Computed values

r2SCAN meta-GGA gives an O atom (bonded to 3 Ga; 2.87 Å from the defect) at interstitial H (charge -1; as a hydroxyl; nearest metals Zn at 2.4 Å, Zn at 2.4 Å, Ga at 2.5 Å, In at 2.9 Å and Ga at 2.9 Å) in low-density a-InGaZnO4 (ρ = 5.53 g/cm³) (remark: such values missed their lab check; a learned potential made the glass; metals trap two of the electrons, and in HSE06 such forms are almost never as stable as charge +1; includes a lasting rearrangement of the glass) a ¹⁷O NMR quadrupolar coupling parameter C_Q of 5.72 MHz and a quadrupolar asymmetry of 0.21.